Calculated properties

At the r2SCAN+rVV10 on rev-vdW-DF2 geometries level, an ordered monolayer of the carboxylic acid C7H6O2 (R-COOH → RCOO* + ½ H2, R = phenyl) on bare CoSi2(111), ending in a Si-Co-Si trilayer (3.28 molecules per nm², 2 per cell) (remark: not checked against measurements) shows a reaction energy per molecule (from the uncoated surface and the gas, negative if favourable) of -1.59 eV and a work function of the uncoated surface of 5.34 eV.

According to optB88-vdW on rev-vdW-DF2 geometries, an ordered monolayer of the thiol C11H24OS (R-SH → RS* + ½ H2, R = 11-hydroxyundecyl) on bare Ir(111) (5.24 molecules per nm², 1 per cell) (remark: not checked against measurements; a thicker slab probably binds a little more strongly) has a reaction energy per molecule (from the uncoated surface and the gas, negative if favourable) of -2.78 eV.

At the BEEF-vdW on rev-vdW-DF2 geometries level, an ordered monolayer of the phosphonic acid C2H7O3P (R-PO(OH)2 → RPO3H* + ½ H2, R = ethyl) on bare Ni(111) substrate (3.85 molecules per nm², 1 per cell) (remark: not checked against measurements) shows a reaction energy per molecule (from the uncoated surface and the gas, negative if favourable) of -1.03 eV and a work function of the uncoated surface of 5.28 eV.

According to r2SCAN+rVV10 on rev-vdW-DF2 geometries, an ordered monolayer of C6H6O (R-OH → RO* + H*, R = phenyl, H* on a surface anion) on clean monoclinic ZrO2(-111) (2.25 molecules per nm², 1 per cell) (remark: not checked against measurements) has a reaction energy per molecule (from the uncoated surface and the gas, negative if favourable) of -2.25 eV.

According to optB88-vdW on rev-vdW-DF2 geometries, an ordered monolayer of the carboxylic acid C19H38O2 (R-COOH → RCOO* + H*, R = octadecyl, H* on a surface anion) on uncoated rutile-phase GeO2(110) (3.74 molecules per nm², 2 per cell) (remark: not checked against measurements; sensitive to the slab's thickness) has a reaction energy per molecule (from the uncoated surface and the gas, negative if favourable) of -4.12 eV.

According to r2SCAN+rVV10 on rev-vdW-DF2 geometries, an ordered monolayer of the aminosilane C8H21NSi (O-H* + R-SiMe2(NMe2) → O-SiMe2R* + HNMe2, R = butyl) on hydroxylated rutile SnO2(110), with 4.7 terminal OH and 4.7 bridging OH per nm² (3.11 molecules per nm², 2 per cell) (remark: not checked against measurements; sensitive to the slab's thickness) has a reaction energy per molecule (from the uncoated surface and the gas, negative if favourable) of -0.66 eV.

At the BEEF-vdW on rev-vdW-DF2 geometries level, an ordered monolayer of the alcohol C12H26O (R-OH → RO* + H*, R = dodecyl, H* on a surface anion) on uncoated rutile-phase TiO2(110) (5.23 molecules per nm², 2 per cell) (remark: not checked against measurements; sensitive to the slab's thickness; not every molecule is bonded to the surface; protons moved, so the layer isn't quite the equation's product) shows a reaction energy per molecule (from the uncoated surface and the gas, negative if favourable) of -1.35 eV.

According to rev-vdW-DF2, an ordered monolayer of the phosphonic acid C11H25O3P (R-PO(OH)2 → RPO3H* + ½ H2, R = undecyl) on bare Rh(111) (3.22 molecules per nm², 1 per cell) (remark: not checked against measurements) has a reaction energy per molecule (from the uncoated surface and the gas, negative if favourable) of -2.29 eV, a reaction energy per area (from the uncoated surface and the gas, negative if favourable) of -7.4 eV/nm² and a work function of the uncoated surface of 5.46 eV.

At the optB88-vdW on rev-vdW-DF2 geometries level, an ordered monolayer of the thiol C8H18S (R-SH → RS* + ½ H2, R = octyl) on bare Cu(110) substrate (5.58 molecules per nm², 1 per cell) (remark: not checked against measurements; without the metal adatoms that real thiolates bind; a thicker slab binds a little more weakly) shows a reaction energy per molecule (from the uncoated surface and the gas, negative if favourable) of -2.37 eV.

According to r2SCAN+rVV10 on rev-vdW-DF2 geometries, an ordered monolayer of the carboxylic acid C7H6O2 (R-COOH → RCOO* + ½ H2, R = phenyl) on adsorbate-free ZrN(100) (4.77 molecules per nm², 2 per cell) (remark: not checked against measurements) has a reaction energy per molecule (from the uncoated surface and the gas, negative if favourable) of -3.61 eV and a work function of the uncoated surface of 2.29 eV.

At the rev-vdW-DF2 level, an ordered monolayer of the carboxylic acid C11H5F17O2 (R-COOH → RCOO* + ½ H2, R = 1H,1H,2H,2H-perfluorodecyl) on bare RuAl(110) (3.19 molecules per nm², 2 per cell) (remark: not checked against measurements; r2SCAN+rVV10's magnetism here may be an artefact) shows a reaction energy per molecule (from the uncoated surface and the gas, negative if favourable) of -1.94 eV, a reaction energy per area (from the uncoated surface and the gas, negative if favourable) of -6.2 eV/nm² and a work function of the uncoated surface of 4.97 eV.

According to BEEF-vdW on rev-vdW-DF2 geometries, an ordered monolayer of the alkyne C20H38 (R-C≡CH → RCC* + ½ H2, R = octadecyl) on bare Ta(110) substrate (3.72 molecules per nm², 2 per cell) (remark: not checked against measurements) has a reaction energy per molecule (from the uncoated surface and the gas, negative if favourable) of -4.82 eV and a work function of the uncoated surface of 5.01 eV.

According to rev-vdW-DF2, an ordered monolayer of the thiol C12H26S (R-SH → RS* + H*, R = dodecyl, H* on a surface anion) on bare α-Al2O3(1-102) slab (2.74 molecules per nm², 2 per cell) (remark: not checked against measurements) has a reaction energy per molecule (from the uncoated surface and the gas, negative if favourable) of -2.23 eV and a reaction energy per area (from the uncoated surface and the gas, negative if favourable) of -6.1 eV/nm².

According to optB88-vdW on rev-vdW-DF2 geometries, an ordered monolayer of the alkene C13H27N (Si-H* + R-CH=CH2 → Si-CH2CH2R*, R = 11-aminoundecyl) on Si(111), with one H on each top Si atom (3.91 molecules per nm², 2 per cell) (remark: not checked against measurements) has a reaction energy per molecule (from the uncoated surface and the gas, negative if favourable) of -2.83 eV.

According to BEEF-vdW on rev-vdW-DF2 geometries, an ordered monolayer of the carboxylic acid C19H38O2 (R-COOH → RCOO* + ½ H2, R = octadecyl) on bare Co(0001) substrate (4.76 molecules per nm², 1 per cell) (remark: not checked against measurements) has a reaction energy per molecule (from the uncoated surface and the gas, negative if favourable) of -1.87 eV and a work function of the uncoated surface of 5.14 eV.

According to optB88-vdW on rev-vdW-DF2 geometries, an ordered monolayer of the phosphonic acid C2H7O3P (R-PO(OH)2 → RPO3H* + ½ H2, R = ethyl) on bare Au(111) substrate (3.43 molecules per nm², 1 per cell) (remark: not checked against measurements; without the herringbone reconstruction) has a reaction energy per molecule (from the uncoated surface and the gas, negative if favourable) of -0.67 eV.

According to rev-vdW-DF2, an ordered monolayer of the carboxylic acid C9H18O2 (R-COOH → RCOO* + ½ H2, R = octyl) on bare Al(111) substrate (4.15 molecules per nm², 2 per cell) (remark: not checked against measurements; a thicker slab binds a little more weakly) has a reaction energy per molecule (from the uncoated surface and the gas, negative if favourable) of -2.38 eV and a reaction energy per area (from the uncoated surface and the gas, negative if favourable) of -9.9 eV/nm².

According to optB88-vdW on rev-vdW-DF2 geometries, an ordered monolayer of the aminosilane C22H49NSi (O-H* + R-SiMe2(NMe2) → O-SiMe2R* + HNMe2, R = octadecyl) on hydroxylated m-HfO2(-111) surface, 2.3 terminal OH groups and 2.3 bridging OH groups per nm² (2.29 molecules per nm², 1 per cell) (remark: not checked against measurements) has a reaction energy per molecule (from the uncoated surface and the gas, negative if favourable) of -3.09 eV.

According to rev-vdW-DF2, an ordered monolayer of the phosphonic acid C11H25O4P (R-PO(OH)2 → RPO3H* + ½ H2, R = 11-hydroxyundecyl) on adsorbate-free TiN(100) (3.2 molecules per nm², 2 per cell) (remark: not checked against measurements) has a reaction energy per molecule (from the uncoated surface and the gas, negative if favourable) of -3.89 eV, a reaction energy per area (from the uncoated surface and the gas, negative if favourable) of -12.4 eV/nm² and a work function of the uncoated surface of 3.18 eV.

According to BEEF-vdW on rev-vdW-DF2 geometries, an ordered monolayer of the carboxylic acid C7H6O2 (R-COOH → RCOO* + H*, R = phenyl, H* on a surface anion) on bare tetragonal SrTiO3(001), TiO2-ended (4.95 molecules per nm², 3 per cell) (remark: not checked against measurements) has a reaction energy per molecule (from the uncoated surface and the gas, negative if favourable) of -1.60 eV.

According to BEEF-vdW on rev-vdW-DF2 geometries, an ordered monolayer of the amine C4H11N (R-NH2 → RNH2*, R = butyl) on bare MgO(100) (3.25 molecules per nm², 2 per cell) (remark: not checked against measurements) has a reaction energy per molecule (from the uncoated surface and the gas, negative if favourable) of -0.65 eV.

At the optB88-vdW on rev-vdW-DF2 geometries level, an ordered monolayer of the carboxylic acid C12H22O2 (R-COOH → RCOO* + ½ H2, R = undec-10-enyl) on bare W(110) substrate (4.04 molecules per nm², 2 per cell) (remark: not checked against measurements; a carboxylate has bent over, and binds through its carbon too) shows a reaction energy per molecule (from the uncoated surface and the gas, negative if favourable) of -3.38 eV.

According to BEEF-vdW on rev-vdW-DF2 geometries, an ordered monolayer of the alcohol C10H5F17O (R-OH → RO* + H*, R = 1H,1H,2H,2H-perfluorodecyl, H* on a surface anion) on β-Ga2O3, clean (010) surface (1.46 molecules per nm², 1 per cell) (remark: not checked against measurements; the uncoated surface has a lower, rebuilt form; includes a rearrangement of the surface) has a reaction energy per molecule (from the uncoated surface and the gas, negative if favourable) of -3.04 eV.

According to optB88-vdW on rev-vdW-DF2 geometries, an ordered monolayer of the thiol C11H24OS (R-SH → RS* + H*, R = 11-hydroxyundecyl, H* on a surface anion) on pristine (10-10) surface of wurtzite ZnO (4.47 molecules per nm², 3 per cell) (remark: not checked against measurements) has a reaction energy per molecule (from the uncoated surface and the gas, negative if favourable) of -3.15 eV.

According to rev-vdW-DF2, an ordered monolayer of the phosphonic acid C6H2F5O3P (R-PO(OH)2 → RPO3H* + ½ H2, R = pentafluorophenyl) on adsorbate-free NiAl(110) (2.89 molecules per nm², 1 per cell) (remark: not checked against measurements) has a reaction energy per molecule (from the uncoated surface and the gas, negative if favourable) of -2.51 eV, a reaction energy per area (from the uncoated surface and the gas, negative if favourable) of -7.3 eV/nm² and a work function of the uncoated surface of 4.91 eV.

At the optB88-vdW on rev-vdW-DF2 geometries level, an ordered monolayer of the phosphonic acid C7H9O3P (R-PO(OH)2 → RPO3H* + ½ H2, R = benzyl) on bare Pt(111) substrate (4.28 molecules per nm², 2 per cell) (remark: not checked against measurements) shows a reaction energy per molecule (from the uncoated surface and the gas, negative if favourable) of -1.34 eV.

According to rev-vdW-DF2, an ordered monolayer of the carboxylic acid C12H24O3 (R-COOH → RCOO* + H*, R = 11-hydroxyundecyl, H* on a surface anion) on adsorbate-free GaN(10-10) (3.04 molecules per nm², 1 per cell) (remark: not checked against measurements) has a reaction energy per molecule (from the uncoated surface and the gas, negative if favourable) of -4.29 eV and a reaction energy per area (from the uncoated surface and the gas, negative if favourable) of -13.1 eV/nm².

According to optB88-vdW on rev-vdW-DF2 geometries, an ordered monolayer of the phosphonic acid C10H6F17O3P (R-PO(OH)2 → RPO3H* + H*, R = 1H,1H,2H,2H-perfluorodecyl, H* on a surface anion) on bare AlN(10-10) (3.24 molecules per nm², 1 per cell) (remark: not checked against measurements; protons moved, so the layer isn't quite the equation's product) has a reaction energy per molecule (from the uncoated surface and the gas, negative if favourable) of -7.95 eV.

At the BEEF-vdW on rev-vdW-DF2 geometries level, an ordered monolayer of the carboxylic acid C13H10O2 (R-COOH → RCOO* + ½ H2, R = biphenyl-4-yl) on bare Ag(111) substrate (4.63 molecules per nm², 2 per cell) (remark: not checked against measurements) shows a reaction energy per molecule (from the uncoated surface and the gas, negative if favourable) of -0.65 eV and a work function of the uncoated surface of 4.63 eV.

According to rev-vdW-DF2, an ordered monolayer of the carboxylic acid C9H18O2 (R-COOH → RCOO* + ½ H2, R = octyl) on bare Ru(10-10) substrate (3.49 molecules per nm², 2 per cell) (remark: not checked against measurements) has a reaction energy per molecule (from the uncoated surface and the gas, negative if favourable) of -2.37 eV, a reaction energy per area (from the uncoated surface and the gas, negative if favourable) of -8.3 eV/nm² and a work function of the uncoated surface of 5.03 eV.